Task: estimate the LDA result for a sheet of VReSeS3.
Answer: enthalpy of mixing from the two-dimensional end members VReS4 and VReSe4 of the same structure type 5.097 meV per atom